First-principles data

Formula  System  Theory  Remark  Result
amorphous multicomponent oxide with In, Ga and Zn cations in a mole ratio of 1:3:6  Ga atom (neighbours O at 1.80, 1.86 and 1.87 Å; nearest metal Zn at 2.62 Å; 2.28 Å from the defect) with the most spin in its sphere at an O vacancy holding one H (charge 0; as H on metal; the missing O was bonded to 2 Ga and 2 Zn; nearest metals Zn at 2.0 Å, Zn at 2.1 Å, Ga at 2.1 Å, Ga at 2.3 Å and Zn at 3.1 Å)  HSE06 on r2SCAN geometries  not checked against measurements; a learned potential made the glass; this method's Ga and In couplings were 30 to 70% too small in two measured radicals; the isotropic part lacks core polarization; this form is never the stable one in HSE06  isotropic ⁶⁹Ga hyperfine coupling 1436 MHz; principal ⁶⁹Ga hyperfine value (smallest in size) 1360 MHz; principal ⁶⁹Ga hyperfine value (middle in size) 1365 MHz; principal ⁶⁹Ga hyperfine value (largest in size) 1583 MHz
amorphous In-Ga-Zn oxide (In:Ga:Zn = 2:1:1)  Ga atom (neighbours O at 1.86, 1.87, 1.95, 1.95 and 1.97 Å; nearest metal In at 2.95 Å; 5.31 Å from the defect) at an O vacancy with one H 2.4 Å away (charge 0; as H on metal; the missing O was bonded to 1 In and 2 Ga; the metals nearest to the vacant site are In at 1.8 Å, In at 2.4 Å, Ga at 2.6 Å, Zn at 3.0 Å and Ga at 3.5 Å)  r²SCAN  not checked against measurements; a learned potential made the glass; this method's Ga and In couplings were 30 to 70% too small in two measured radicals; the isotropic part lacks core polarization; this form is never the stable one in HSE06  isotropic ⁶⁹Ga hyperfine coupling 28.3 MHz; principal ⁶⁹Ga hyperfine value (smallest in size) 26.8 MHz; principal ⁶⁹Ga hyperfine value (middle in size) 27.1 MHz; principal ⁶⁹Ga hyperfine value (largest in size) 30.9 MHz
amorphous In-Ga-Zn oxide (In:Ga:Zn = 1:3:2)  Ga atom (neighbours O at 1.83, 1.84, 1.88 and 1.89 Å; nearest metal Zn at 2.89 Å; 4.05 Å from the defect) at an O vacancy holding one H (charge 0; as H on metal; the missing O was bonded to 1 In and 2 Ga; nearest metals Ga at 1.7 Å, In at 2.2 Å, Ga at 2.8 Å, Ga at 2.8 Å and Ga at 3.3 Å)  HSE06 on r2SCAN geometries  not checked against measurements; a learned potential made the glass; this method's Ga and In couplings were 30 to 70% too small in two measured radicals; the isotropic part lacks core polarization; this form is never the stable one in HSE06  isotropic ⁶⁹Ga hyperfine coupling 68.8 MHz; principal ⁶⁹Ga hyperfine value (smallest in size) 65.2 MHz; principal ⁶⁹Ga hyperfine value (middle in size) 65.7 MHz; principal ⁶⁹Ga hyperfine value (largest in size) 75.6 MHz
amorphous multicomponent oxide with In, Ga and Zn cations in a mole ratio of 2:1:2  metal with the most spin at an O vacancy holding one H (charge 0; with one electron trapped on metals)  r²SCAN  not checked against measurements; a learned potential made the glass; this method's Ga and In couplings were 30 to 70% too small in two measured radicals; the isotropic part lacks core polarization; such forms are almost never the stable ones; most sites may ionize in a larger cell  isotropic ⁶⁹Ga hyperfine coupling (mean over 4 sites where that is Ga) 2586 MHz; isotropic ⁶⁹Ga hyperfine coupling (lowest of 4 sites where that is Ga) 1465 MHz; isotropic ⁶⁹Ga hyperfine coupling (highest of 4 sites where that is Ga) 3567 MHz; scatter (1σ) of the isotropic ⁶⁹Ga hyperfine coupling (over 4 sites where that is Ga) 887 MHz